Calculated properties

(110) face of silicon with one hydrogen atom chemisorbed on each outermost atom, band of the Si-H stretch of SiH bonded to three Si (3 modes per cell) at the reacting site before the step Si-H* + SiMe3(NMe2) → Si-SiMe3* + HNMe2, 1.3 nm² surface cell | r2SCAN+rVV10 | mean length of the stretching bonds: 1.495 Å | Cartesian force constant between the bond's two atoms (along the bond): 15.8 eV/Å²